First-principles data

Au2GeTe (R-3m) was studied in r²SCAN, where its mean atoms-in-molecules (AIM) basin volume for Au equals 22.3 Å3, its mean atoms-in-molecules (AIM) basin volume for Ge equals 16.1 Å3 and its mean atoms-in-molecules (AIM) basin volume for Te equals 25.2 Å3.
HgSn2I4 (R-3m) was studied in r²SCAN+rVV10, where its mean atoms-in-molecules (AIM) basin volume for Hg equals 45.7 Å3, its mean atoms-in-molecules (AIM) basin volume for Sn equals 25.0 Å3 and its mean atoms-in-molecules (AIM) basin volume for I equals 46.6 Å3.
BaPd(NO2)4·H2O (P21/c) was studied in r²SCAN, where its mean atoms-in-molecules (AIM) basin volume for Ba equals 24.0 Å3, its mean atoms-in-molecules (AIM) basin volume for Pd equals 17.6 Å3, its mean atoms-in-molecules (AIM) basin volume for N equals 7.9 Å3, its mean atoms-in-molecules (AIM) basin volume for H equals 2.4 Å3 and its mean atoms-in-molecules (AIM) basin volume for O equals 15.6 Å3.
Within r²SCAN, Ta4Mn3Fe (Pmmm) is found to have a mean atoms-in-molecules (AIM) basin volume for Ta of 14.5 Å3, a mean atoms-in-molecules (AIM) basin volume for Mn of 13.8 Å3 and a mean atoms-in-molecules (AIM) basin volume for Fe of 13.9 Å3.
Y5SiS4 (I4/m) was studied in r²SCAN, where its mean atoms-in-molecules (AIM) basin volume for Y equals 15.4 Å3, its mean atoms-in-molecules (AIM) basin volume for Si equals 32.4 Å3 and its mean atoms-in-molecules (AIM) basin volume for S equals 27.6 Å3.
Pd6Al2P (P-62m) was studied in r²SCAN, where its mean atoms-in-molecules (AIM) basin volume for Pd equals 17.4 Å3, its mean atoms-in-molecules (AIM) basin volume for Al equals 6.5 Å3 and its mean atoms-in-molecules (AIM) basin volume for P equals 12.0 Å3.
YSi4B18C (C2/m) was studied in r²SCAN, where its mean atoms-in-molecules (AIM) basin volume for Y equals 13.4 Å3, its mean atoms-in-molecules (AIM) basin volume for Si equals 13.0 Å3, its mean atoms-in-molecules (AIM) basin volume for B equals 8.7 Å3 and its mean atoms-in-molecules (AIM) basin volume for C equals 12.5 Å3.
Within r²SCAN+U+rVV10, Be2CoBr6 (C2/c) is found to have a mean atoms-in-molecules (AIM) basin volume for Be of 2.1 Å3, a mean atoms-in-molecules (AIM) basin volume for Co of 13.8 Å3 and a mean atoms-in-molecules (AIM) basin volume for Br of 36.3 Å3.
In2SnSe (I-42d) was studied in r²SCAN+rVV10, where its mean atoms-in-molecules (AIM) basin volume for In equals 28.1 Å3, its mean atoms-in-molecules (AIM) basin volume for Sn equals 37.7 Å3 and its mean atoms-in-molecules (AIM) basin volume for Se equals 36.4 Å3.
Cu2MnSnTe2S2 (C2) was studied in r²SCAN, where its mean atoms-in-molecules (AIM) basin volume for Cu equals 15.5 Å3, its mean atoms-in-molecules (AIM) basin volume for Mn equals 15.7 Å3, its mean atoms-in-molecules (AIM) basin volume for Sn equals 22.6 Å3, its mean atoms-in-molecules (AIM) basin volume for Te equals 37.0 Å3 and its mean atoms-in-molecules (AIM) basin volume for S equals 26.3 Å3.
Within r²SCAN, ZrNb2C2 (Immm) is found to have a mean atoms-in-molecules (AIM) basin volume for Zr of 14.3 Å3, a mean atoms-in-molecules (AIM) basin volume for Nb of 15.5 Å3 and a mean atoms-in-molecules (AIM) basin volume for C of 12.8 Å3.
Within r²SCAN+rVV10, Ba3Zn2Bi4 (C2/m) is found to have a mean atoms-in-molecules (AIM) basin volume for Ba of 29.7 Å3, a mean atoms-in-molecules (AIM) basin volume for Zn of 20.6 Å3 and a mean atoms-in-molecules (AIM) basin volume for Bi of 45.9 Å3.